Calculated properties

- ordered Cd0.5Zn0.5S in #216, S_{i}^× center, 32-atom simulation cell, with respect to the elemental phases: r²SCAN+D3(BJ) (remark: doubtful: it includes the strain energy of another functional's geometry) formation energy E_f 1.43 eV
- Hf5Ti2C7 in #2, V_{Hf}^× center (site 3 of 3), 42-atom simulation cell, with respect to the elemental phases: DFT-LDA (remark: doubtful: it includes the strain energy of another functional's geometry) formation energy E_f 9.82 eV
- TaZn2Ga4 in #139, V_{Ta}^× center, 28-atom simulation cell, with respect to the elemental phases: r²SCAN (remark: doubtful) formation energy E_f 0.82 eV
- Hf2S3Se in P21/m, neutral S vacancy (site 2 of 3), 24-atom cell, from the pure elements: GGA-PBEsol (remark: doubtful: it includes the strain energy of another functional's geometry) formation energy E_f 4.05 eV
- Cs2SrMnBr6 in P-3m1, neutral Sr interstitial, 30-atom cell, from the pure elements: GGA-PBEsol formation energy E_f 0.51 eV
- Sc2AsSe in P4/mmm, neutral As-on-Se antisite, 32-atom cell, from the pure elements: BEEF-vdW formation energy E_f 0.38 eV
- SrAgCuGe2 in #119, Ag_{i}^× center, 25-atom simulation cell, with respect to the elemental phases: OFR2 (remark: doubtful: it includes the strain energy of another functional's geometry) formation energy E_f 1.45 eV
- Sb3AsTe3 in #12, Li_{i}^× center, 42-atom simulation cell, with respect to the elemental phases: rVV10 formation energy E_f -0.71 eV